formula  symmetry  system  method  result
TaCr₂  Fd-3m, #227  Ta 4f photoelectron line, reference: tantalum, in space group 229  r2SCAN  binding energy relative to the Fermi level 22.53 eV; binding energy shift ΔEB 0.93 eV; core-level shift in the initial-state approximation 0.76 eV; screening contribution to the core-level shift 0.16 eV
1T-zirconium ditelluride  -  Zr 3d5/2 photoelectron line  HSE06  binding energy relative to the Fermi level 179.19 eV
Y₅Co₅Ga  Cmcm, #63  Y 3d photoelectron line, reference: yttrium, in space group 194  r2SCAN  binding energy relative to the Fermi level 155.81 eV; binding energy shift ΔEB 0.01 eV; core-level shift in the initial-state approximation -0.24 eV; screening contribution to the core-level shift 0.25 eV
HgSn₂Bi₂  I4/mmm, #139  Hg 4f photoelectron line, reference: mercury, in space group 166  r2SCAN  binding energy relative to the Fermi level 99.84 eV; binding energy shift ΔEB -0.06 eV; core-level shift in the initial-state approximation -0.66 eV; screening contribution to the core-level shift 0.61 eV
La₂Ni₂In  P4/mbm, #127  La 3d5/2 photoelectron line  HSE06  binding energy relative to the Fermi level 826.72 eV
Zr₄GaN₂  Cmcm, #63  N 1s photoelectron line, reference: TiN, in space group 225  r2SCAN  binding energy relative to the Fermi level 397.12 eV; binding energy shift ΔEB -0.05 eV; core-level shift in the initial-state approximation -0.04 eV; screening contribution to the core-level shift -0.01 eV
cubic strontium disilicide  -  Si 2p photoelectron line, reference: silicon, in space group 227  r2SCAN  binding energy relative to the Fermi level 99.02 eV; binding energy shift ΔEB 0.23 eV; core-level shift in the initial-state approximation 0.60 eV; screening contribution to the core-level shift -0.38 eV
Co2TiSi  Fm-3m  Ti 2p core level, reference: titanium, in space group 194  r2SCAN  binding energy relative to the Fermi level 454.02 eV; binding energy shift ΔEB 0.22 eV; core-level shift in the initial-state approximation 0.02 eV; screening contribution to the core-level shift 0.20 eV
MoAl12  Im-3  Mo 3d core level, reference: molybdenum, in space group 229  r2SCAN  binding energy relative to the Fermi level 226.64 eV; binding energy shift ΔEB -1.26 eV; core-level shift in the initial-state approximation -1.22 eV; screening contribution to the core-level shift -0.04 eV
Pd3B  Pnma  B 1s core level, reference: ZrB2, in space group 191  r2SCAN  binding energy relative to the Fermi level 188.55 eV; binding energy shift ΔEB 0.65 eV; core-level shift in the initial-state approximation 1.06 eV; screening contribution to the core-level shift -0.42 eV
AlTa7N8  Fm-3m  N 1s core level, reference: TiN, in space group 225  r2SCAN  binding energy relative to the Fermi level 398.00 eV; binding energy shift ΔEB 0.83 eV; core-level shift in the initial-state approximation 0.80 eV; screening contribution to the core-level shift 0.03 eV
eta-Nb₃Ni₂Si  -  Si 2p photoelectron line, reference: silicon, in space group 227  r2SCAN  binding energy relative to the Fermi level 98.85 eV; binding energy shift ΔEB 0.06 eV; core-level shift in the initial-state approximation 0.15 eV; screening contribution to the core-level shift -0.09 eV
Pt₂Si₃  P6₃/mmc, #194  Si 2p photoelectron line, reference: silicon, in space group 227  r2SCAN  binding energy relative to the Fermi level 100.02 eV; binding energy shift ΔEB 1.23 eV; core-level shift in the initial-state approximation 1.69 eV; screening contribution to the core-level shift -0.46 eV
yttrium sesquicarbide  I-43d, #220  Y 3d photoelectron line, reference: yttrium, in space group 194  r2SCAN  binding energy relative to the Fermi level 155.71 eV; binding energy shift ΔEB -0.09 eV; core-level shift in the initial-state approximation -0.53 eV; screening contribution to the core-level shift 0.44 eV
ordered Sn₀.₁₂₅Ge₀.₈₇₅  P-43m, #215  Sn 3d photoelectron line, reference: white tin, in space group 141  r2SCAN  binding energy relative to the Fermi level 485.16 eV; binding energy shift ΔEB 0.26 eV; core-level shift in the initial-state approximation -0.03 eV; screening contribution to the core-level shift 0.28 eV
1T-PtSe2  P-3m1  Pt 4f core level, reference: platinum, in space group 225  r2SCAN  binding energy relative to the Fermi level 72.94 eV; binding energy shift ΔEB 1.87 eV; core-level shift in the initial-state approximation 1.27 eV; screening contribution to the core-level shift 0.60 eV
FeAl₆  Cmcm, #63  Al 2p photoelectron line, reference: aluminium, in space group 225  r2SCAN  binding energy relative to the Fermi level 72.66 eV; binding energy shift ΔEB -0.04 eV; core-level shift in the initial-state approximation -0.22 eV; screening contribution to the core-level shift 0.18 eV
Sc₄O  Cmce, #64  O 1s photoelectron line  HSE06  binding energy relative to the Fermi level 530.52 eV
titanium trialuminide  I4/mmm, #139  Ti 2p photoelectron line, reference: titanium, in space group 194  r2SCAN  binding energy relative to the Fermi level 453.60 eV; binding energy shift ΔEB -0.20 eV; core-level shift in the initial-state approximation -0.22 eV; screening contribution to the core-level shift 0.02 eV
Mo₃S₄  R-3, #148  S 2p3/2 photoelectron line  HSE06  binding energy relative to the Fermi level 161.22 eV
LaMn₂GeP  I4mm, #107  P 2p photoelectron line, reference: CoP, in space group 62  r2SCAN  binding energy relative to the Fermi level 128.57 eV; binding energy shift ΔEB -0.93 eV; core-level shift in the initial-state approximation -0.99 eV; screening contribution to the core-level shift 0.07 eV
VPt₃  Pm-3m, #221  V 2p photoelectron line, reference: vanadium, in space group 229  r2SCAN  binding energy relative to the Fermi level 511.95 eV; binding energy shift ΔEB -0.15 eV; core-level shift in the initial-state approximation 0.73 eV; screening contribution to the core-level shift -0.88 eV
Pd₈Al₂₁  I4₁/a, #88  Al 2p photoelectron line, reference: aluminium, in space group 225  r2SCAN  binding energy relative to the Fermi level 72.93 eV; binding energy shift ΔEB 0.23 eV; core-level shift in the initial-state approximation 0.12 eV; screening contribution to the core-level shift 0.11 eV
ZrS  P4/nmm  S 2p3/2 core level  HSE06  binding energy relative to the Fermi level 162.78 eV
L12 Fe₃Ga  -  Fe 2p photoelectron line, reference: LaFePO, in space group 129  r2SCAN  binding energy relative to the Fermi level 707.27 eV; binding energy shift ΔEB 0.47 eV; core-level shift in the initial-state approximation 0.28 eV; screening contribution to the core-level shift 0.19 eV
skutterudite YRu₄P₁₂  -  Ru 3d5/2 photoelectron line  HSE06  binding energy relative to the Fermi level 277.76 eV
rhombohedral nickel carbide  -  C 1s photoelectron line, reference: graphite, in space group 194  r2SCAN  binding energy relative to the Fermi level 283.53 eV; binding energy shift ΔEB -0.87 eV; core-level shift in the initial-state approximation 0.44 eV; screening contribution to the core-level shift -1.30 eV
TiWN₂  P4/mmm, #123  Ti 2p photoelectron line, reference: titanium, in space group 194  r2SCAN  binding energy relative to the Fermi level 454.78 eV; binding energy shift ΔEB 0.98 eV; core-level shift in the initial-state approximation 1.17 eV; screening contribution to the core-level shift -0.19 eV
cubic Laves phase LaRh₂  -  La 3d5/2 photoelectron line  HSE06  binding energy relative to the Fermi level 826.58 eV
low-temperature Ni₃Sn₂  -  Ni 2p photoelectron line, reference: NiAl, in space group 221  r2SCAN  binding energy relative to the Fermi level 852.32 eV; binding energy shift ΔEB -0.48 eV; core-level shift in the initial-state approximation -0.33 eV; screening contribution to the core-level shift -0.15 eV
ZrRh₃B  Pm-3m, #221  B 1s photoelectron line, reference: ZrB2, in space group 191  r2SCAN  binding energy relative to the Fermi level 188.21 eV; binding energy shift ΔEB 0.31 eV; core-level shift in the initial-state approximation 0.55 eV; screening contribution to the core-level shift -0.24 eV
BaIr₂O₆  P-31m, #162  Ir 4f photoelectron line, reference: iridium, in space group 225  r2SCAN  binding energy relative to the Fermi level 61.77 eV; binding energy shift ΔEB 0.97 eV; core-level shift in the initial-state approximation 1.08 eV; screening contribution to the core-level shift -0.11 eV